1. hexagonal Sr2Zn3In6 [No. 189]: r2SCAN absorption of a small sphere in water (400 to 700 nm) 9.8 μm²/μm³, absorption of a small sphere in water (700 to 1350 nm) 3.6 μm²/μm³
2. hexagonal BaIr2In9 [No. 191]: r2SCAN absorption of a small sphere in water (400 to 700 nm) 13 μm²/μm³, absorption of a small sphere in water (700 to 1350 nm) 2.5 μm²/μm³
3. rhombohedral Hf3Mn2Co7 [No. 166]: r2SCAN computed band gap 0.0 eV
4. RbPbAs [P63mc]: r2SCAN shifted to the HSE06 gap + spin-orbit coupling refractive index at long wavelengths 3.39, electronic permittivity 11.5, refractive index at 589 nm 3.48, birefringence at long wavelengths 0.642, birefringence at 589 nm 1.060, onset of direct absorption at 1 per μm 0.52 eV
5. cubic Ca6ZrO8 [No. 225]: r2SCAN field gradient Vzz (Ca) 2.11 ×10²¹ V/m², field gradient's asymmetry (Ca) 0.61, quadrupole coupling size (Ca) 2.08 MHz, highest NQR line (Ca) 0.428 MHz, field gradient Vzz (Zr) 0.00 ×10²¹ V/m²
6. tetragonal LiLa2Rh4As3 [No. 115]: r2SCAN electrons per atom (filled shells, La 5d) 2.1, band centre from the Fermi level (filled shells, La 5d) -2.85 eV, electrons per atom (filled shells, La 4f) 0.2, band centre from the Fermi level (filled shells, La 4f) -1.93 eV, electrons per atom (filled shells, Rh 4d) 8.3, band centre from the Fermi level (filled shells, Rh 4d) -2.75 eV
7. orthorhombic CaAu10Sn [No. 47]: r2SCAN mean interband ε2 from 800 to 2500 nm 46
8. orthorhombic Sc3Mg3In2 [No. 47]: r2SCAN mean Bader charge (Sc) 1.12 e, mean Bader charge (Mg) 0.63 e, mean Bader charge (In) -2.62 e
9. monoclinic BaCuCrF7 [No. 5]: r2SCAN+U nearest neighbours (Cu–F) 1.84 Å, nearest neighbours (Cr–F) 1.87 Å, nearest neighbours (Ba–F) 2.67 Å
10. monoclinic ZrIn5 [No. 8]: r2SCAN (remark: elastically unstable) elastic constant (C44) -15.6 GPa, elastic constant (C55) 17.7 GPa, elastic constant (C66) 16.5 GPa, elastic constant (C15) -3.6 GPa, elastic constant (C25) 1.3 GPa, elastic constant (C35) -3.5 GPa
11. rhombohedral Rh2Au2Zn3 [No. 166]: r2SCAN reflectance (450 nm) 57 %, reflectance (550 nm) 58 %, reflectance (633 nm) 60 %, reflectance (650 nm) 60 %
12. orthorhombic Zr6CrRu5 [No. 71]: r2SCAN electrons per atom (filled shells, Zr 4d) 2.9, band centre from the Fermi level (filled shells, Zr 4d) -2.79 eV, electrons per atom (filled shells, Cr 3d) 5.0, band centre from the Fermi level (filled shells, Cr 3d) -2.26 eV, electrons per atom (filled shells, Ru 4d) 7.4, band centre from the Fermi level (filled shells, Ru 4d) -2.79 eV